Calculated properties

Al(N(CH3)2)(EtCp) adsorbed on Al/Ni-terminated NiAl(110) was studied in rev-vdW-DF2, where its shortest bond from adsorbate Al to surface Ni equals 2.44 Å, its shortest bond from adsorbate Al to surface Al equals 2.74 Å, its shortest bond from adsorbate N to surface Al equals 2.06 Å, its longest C-C bond length within the adsorbate equals 1.53 Å, its longest Al-C bond length within the adsorbate equals 2.18 Å and its Al-N bond length within the adsorbate equals 1.96 Å.